According to r2SCAN+rVV10 on rescaled rev-vdW-DF2 geometries, N in place of one Si atom in the top plane of the Si-terminated C54-TiSi2(111) surface (axes a < b < c, N relaxes off the site) (remark: the same calculation in rev-vdW-DF2 missed its lab check on pure metals; the clean surface is partly reconstructed) has a substitution energy of N for Si (N referenced to gas-phase NH3 minus 3/2 H2, Si to solid Si) of 0.48 eV. At the rev-vdW-DF2 level, a single F dopant replacing a host atom 4.1 Å under the Cu(111) surface (remark: this method missed its lab check on pure metals) shows a substitution energy ΔE_sub (F source: HF gas minus 0.5 H2, Cu sink: solid Cu) of 1.81 eV. According to RPBE on rescaled rev-vdW-DF2 geometries, a single In dopant replacing a host atom 2.2 Å under the Nb(110) surface (remark: the same calculation in rev-vdW-DF2 missed its lab check on pure metals) has a substitution energy of In for Nb (In referenced to gas-phase InH3 minus 3/2 H2, Nb to solid Nb) of -1.28 eV and a segregation energy relative to the equivalent site 4.6 Å below the surface (negative if this site is favored) of 0.49 eV. At the RPBE on rescaled rev-vdW-DF2 geometries level, the Si-terminated IrSi(011) surface with one Si atom at 2.7 Å depth replaced by Ni (lattice constants ordered b < a < c) (remark: the same calculation in rev-vdW-DF2 missed its lab check on pure metals) shows an E_sub (Ni replacing Si, vs. solid Si and FM solid Ni) of 2.72 eV and a segregation energy relative to the equivalent site 4.5 Å below the surface (negative if this site is favored) of 0.04 eV. At the r2SCAN+rVV10 on rescaled rev-vdW-DF2 geometries level, platinum substituting for a single nickel atom 3.8 Å beneath the nickel-terminated (100) surface of delta-Ni2Si (lattice constants ordered b < a < c) (remark: the same calculation in rev-vdW-DF2 missed its lab check on pure metals; the clean slab may be magnetic) shows a substitution energy ΔE_sub (Pt source: solid Pt, Ni sink: bulk ferromagnetic Ni) of 0.05 eV. According to rev-vdW-DF2, the Si_Al defect 2.7 Å beneath the Al-terminated (110) surface of γ-TiAl (hkl relative to the axes of the 4-atom unit cell) (remark: this method missed its lab check on pure metals) has a reaction energy ΔE for host + Si(s) → Si-substituted host + Al(s) of -0.33 eV and a segregation energy relative to the equivalent site 5.5 Å below the surface (negative if this site is favored) of 0.06 eV. At the RPBE on rescaled rev-vdW-DF2 geometries level, a single Ge dopant replacing a host atom 2.3 Å under the Ru(10-11) surface (remark: the same calculation in rev-vdW-DF2 missed its lab check on pure metals) shows a reaction energy ΔE for host + Ge(s) → Ge-substituted host + Ru(s) of 0.43 eV and a segregation energy relative to the equivalent site 4.4 Å below the surface (negative if this site is favored) of 0.18 eV. According to BEEF-vdW on rescaled rev-vdW-DF2 geometries, Pt in place of one W atom in the top plane of the W(110) surface (remark: the same calculation in rev-vdW-DF2 missed its lab check on pure metals) has a reaction energy ΔE for host + Pt(s) → Pt-substituted host + W(s) of -0.83 eV and a segregation energy relative to the equivalent site 4.4 Å below the surface (negative if this site is favored) of -1.78 eV. According to BEEF-vdW on rescaled rev-vdW-DF2 geometries, a single Cu-for-Ta substitution 0.8 Å under the terminating Si plane of TaSi2(10-12) (remark: the same calculation in rev-vdW-DF2 missed its lab check on pure metals) has a reaction energy ΔE for host + Cu(s) → Cu-substituted host + Ta(s) of 1.58 eV and a segregation energy relative to the equivalent site 4.2 Å below the surface (negative if this site is favored) of -1.81 eV. According to RPBE on rescaled rev-vdW-DF2 geometries, Ni substituting for one Al atom in the top layer of Al/Sc-terminated Al3Sc(111) (relaxed Ni position: off-site) (remark: the same calculation in rev-vdW-DF2 missed its lab check on pure metals) has an E_sub (Ni replacing Al, vs. solid Al and FM solid Ni) of 0.24 eV and a segregation energy relative to the equivalent site 4.9 Å below the surface (negative if this site is favored) of 0.27 eV. According to r2SCAN+rVV10 on rescaled rev-vdW-DF2 geometries, one Ag atom filling a single Si vacancy in the top atomic layer of the Si-terminated (10-12) facet of NbSi2 (remark: the same calculation in rev-vdW-DF2 missed its lab check on pure metals) has a reaction energy ΔE for host + Ag(s) → Ag-substituted host + Si(s) of 1.67 eV and a segregation energy relative to the equivalent site 4.1 Å below the surface (negative if this site is favored) of -0.94 eV. According to rev-vdW-DF2, one Sn atom filling a single Al vacancy 4.4 Å beneath the Al/Ir-terminated (110) facet of IrAl (remark: this method missed its lab check on pure metals) has an energy to substitute tin for aluminum, with solid α-tin and solid aluminum as reservoirs of 2.85 eV. According to BEEF-vdW on rescaled rev-vdW-DF2 geometries, one Rh atom filling a single Al vacancy 2.1 Å beneath the Al/Ni-terminated (110) facet of NiAl (remark: the same calculation in rev-vdW-DF2 missed its lab check on pure metals) has a reaction energy ΔE for host + Rh(s) → Rh-substituted host + Al(s) of 1.11 eV and a segregation energy relative to the equivalent site 4.2 Å below the surface (negative if this site is favored) of 0.01 eV. According to RPBE on rescaled rev-vdW-DF2 geometries, Zn-doped stepped Rh(211) (one substitutional dopant in the top plane) (remark: the same calculation in rev-vdW-DF2 missed its lab check on pure metals) has a reaction energy ΔE for host + Zn(s) → Zn-substituted host + Rh(s) of -1.27 eV and a segregation energy relative to the equivalent site 4.5 Å below the surface (negative if this site is favored) of -0.92 eV. According to RPBE on rescaled rev-vdW-DF2 geometries, Br in place of one Ti atom 4.0 Å below the Al-terminated Al3Ti(110) surface (Br relaxes off the site) (remark: the same calculation in rev-vdW-DF2 missed its lab check on pure metals; a host atom moved far off its site) has a substitution energy ΔE_sub (Br source: HBr gas minus 0.5 H2, Ti sink: solid Ti) of 3.57 eV. According to rev-vdW-DF2, Co-doped stepped Ir(211) (one substitutional dopant in the top plane) (remark: this method missed its lab check on pure metals) has an E_sub (Co replacing Ir, vs. solid Ir and FM solid Co) of -0.13 eV and a segregation energy relative to the equivalent site 4.6 Å below the surface (negative if this site is favored) of -0.36 eV. According to r2SCAN+rVV10 on rescaled rev-vdW-DF2 geometries, substitutional B on the Ta site 3.7 Å below the N-terminated ε-TaN(10-11) surface (relaxed B position: off-site) (remark: the same calculation in rev-vdW-DF2 missed its lab check on pure metals) has a substitution energy of B for Ta (B referenced to gas-phase BH3 minus 3/2 H2, Ta to solid Ta) of 3.83 eV. At the r2SCAN+rVV10 on rescaled rev-vdW-DF2 geometries level, the Si_Rh defect 0.2 Å beneath the Al/Rh-terminated (110) surface of RhAl (remark: the same calculation in rev-vdW-DF2 missed its lab check on pure metals) shows a reaction energy ΔE for host + Si(s) → Si-substituted host + Rh(s) of 1.66 eV and a segregation energy relative to the equivalent site 4.3 Å below the surface (negative if this site is favored) of -2.09 eV. According to r2SCAN+rVV10 on rescaled rev-vdW-DF2 geometries, Si in place of one Co atom 4.1 Å below the Al/Co-terminated CoAl(110) surface (remark: the same calculation in rev-vdW-DF2 missed its lab check on pure metals; the slab may have a lower magnetic state) has a substitution energy ΔE_sub (Si source: solid Si, Co sink: bulk ferromagnetic Co) of 2.23 eV. At the RPBE on rescaled rev-vdW-DF2 geometries level, Ti in place of one Si atom 4.5 Å below the Si-terminated hexagonal MoSi2(10-11) surface (remark: the same calculation in rev-vdW-DF2 missed its lab check on pure metals) shows a reaction energy ΔE for host + Ti(s) → Ti-substituted host + Si(s) of 0.57 eV. At the RPBE on rescaled rev-vdW-DF2 geometries level, the Si-terminated CoSi2(111) surface with one Si atom at 6.1 Å depth replaced by F (remark: the same calculation in rev-vdW-DF2 missed its lab check on pure metals; the thin clean slab is slightly more stable with its upper planes slid) shows a substitution energy ΔE_sub (F source: HF gas minus 0.5 H2, Si sink: solid Si) of 3.07 eV. At the rev-vdW-DF2 level, substitutional Si on the Ni site 4.0 Å beneath the Ni/Si-terminated (111) surface of NiSi (lattice constants ordered b < a < c) (remark: this method missed its lab check on pure metals) shows a substitution energy ΔE_sub (Si source: solid Si, Ni sink: bulk ferromagnetic Ni) of 2.39 eV. At the RPBE on rescaled rev-vdW-DF2 geometries level, a single Pt dopant replacing a host atom 1.4 Å under the Mo(100) surface (remark: the same calculation in rev-vdW-DF2 missed its lab check on pure metals) shows a reaction energy ΔE for host + Pt(s) → Pt-substituted host + Mo(s) of 0.05 eV and a segregation energy relative to the equivalent site 4.6 Å below the surface (negative if this site is favored) of -0.14 eV. At the rev-vdW-DF2 level, C in place of one Ti atom 2.2 Å below the TiN(100) surface (relaxed C position: off-site) (remark: this method missed its lab check on pure metals; metastable, as a structure with a displaced host atom lies over 1 eV lower) shows a substitutional incorporation energy (C supplied by gaseous CH4 minus 2 H2, displaced Ti going to crystalline Ti) of 8.26 eV.